DFT results

1. BaCuScTe2Se (space group Cmcm), vacancy on the Te sublattice (V_Te), at the chemical potential limit most favorable to the defect: r2SCAN+rVV10 with HSE06 band edges (remark: further charges may be stable) midgap formation energy 2.71 eV